Simulation summary

fcc Ni(111) slab, 16.3 Å thin film by DFT-LDA → work function Φ 5.43 eV; vs lab value: work function 5.22 eV (fcc, single crystal, (111) face, thermionic emission)
monoclinic Mo1 S1 Te1 (space group Cm), sheet, 1 layer thick by DFT-LDA (remark: doubtful) → E_vac − E_VBM 5.54 eV
cubic Cl6 Cs3 Ga1 (space group Fm-3m) by PBE+D4 (remark: doubtful: it includes the strain energy of another functional's geometry) → formation enthalpy -1.74 eV/atom
hexagonal Au1 La1 O2 (space group P63/mmc), point defect Pb_La, 1/8 substitution by RPBE (remark: doubtful: it includes the strain energy of another functional's geometry) → substitution energy E_sub 6.96 eV